First-principles data

Calculations on the Sr-Ca-Ag-In compound SrCaAg₄In₂ in R3̄m with r2SCAN meta-GGA yield an E_f of -0.3 eV per atom.
Calculations on the Ta-Ni compound Ta₂Ni₃ in P4/nmm with r2SCAN meta-GGA yield an E_f of -0.3 eV per atom.
Calculations on SrLaScO₄ (strontium lanthanum scandium oxide) in Cmc2₁ with r2SCAN meta-GGA yield an E_f of -3.6 eV per atom.
Calculations on the Ti-V-Au compound TiV₅Au₂ in P4̄m2 with r2SCAN meta-GGA yield an E_f of -0.2 eV per atom.
Calculations on Na₂CeTeO₆ in R3̄ with r2SCAN meta-GGA yield an E_f of -2.2 eV per atom.
Calculations on C4H2ClF6N3O in P-1 with r²SCAN+rVV10 yield an E_f of -0.9 eV per atom.
With r2SCAN meta-GGA, we obtain for the Ti-Co-In compound Ti₄Co₂In₅ in P2/m an E_f of -0.3 eV per atom.
Calculations on Hg₂CrF₈ (mercury chromium fluoride) in C2/m with r²SCAN+U+rVV10 yield an E_f of -2.1 eV per atom.
With r2SCAN meta-GGA, we obtain for AcAuAsH in P3m1 an E_f of -0.9 eV per atom.
With r2SCAN meta-GGA, we obtain for the Cu-Zn compound Cu₃Zn in Imm2 an E_f of -0.1 eV per atom. When Cu3Zn (phase not stated) is measured, the formation enthalpy is -30.1 kJ/mol (298 K).
Calculations on LaSi₂ (lanthanum silicide) in C2/m with r2SCAN meta-GGA yield an E_f of -0.6 eV per atom. Experimentally, LaSi2 (I41/amd) has a formation enthalpy of -183 kJ/mol (298 K).
With r²SCAN+rVV10, we obtain for C₁₅H₁₀BrFO₃S in P1̄ an E_f of -0.2 eV per atom.
With r2SCAN meta-GGA, we obtain for KCuTiSe₃ (potassium copper titanium selenide) in P2₁/m an E_f of -1.2 eV per atom.
Calculations on HfVSe₄ (hafnium vanadium selenide) in C2/m with r²SCAN+rVV10 yield an E_f of -1.1 eV per atom.
With r²SCAN+rVV10, we obtain for C₃₂H₂₄Cl₂Cu₂N₄O₆ in P1̄ an E_f of -0.2 eV per atom.
With r2SCAN meta-GGA, we obtain for the Y-Au-Al compound Y₂Au₄Al₃ in Cmce an E_f of -0.8 eV per atom.
Calculations on Ti3V3Sb2 in R32 with r2SCAN meta-GGA yield an E_f of -0.3 eV per atom.
Calculations on Rb₂InNpO₆ (rubidium indium neptunium oxide) in Fm3̄m with r2SCAN meta-GGA yield an E_f of -2.3 eV per atom.
Calculations on La2U2Se7 in Imm2 with r²SCAN+rVV10 yield an E_f of -1.9 eV per atom.
With r²SCAN+U, we obtain for Li2TlCrF6 in C2/c an E_f of -2.9 eV per atom.
With r2SCAN meta-GGA, we obtain for HfZr3CN3 in Pm-3m an E_f of -1.7 eV per atom.
With r2SCAN meta-GGA, we obtain for BaCe₂CoN₄ (barium cerium cobalt nitride) in Cmcm an E_f of -1.2 eV per atom.
With r²SCAN+rVV10, we obtain for Ba2ZnPaS5 in Cmc21 an E_f of -2.0 eV per atom.
Calculations on MgV4O4(PO4)4 in P-1 with r²SCAN+U yield an E_f of -2.5 eV per atom.